PBEsol gives Si: silicon with 2 Si removed, in charge state +1, structure f8fd73 an energy relative to the initial configuration of -1.19 eV.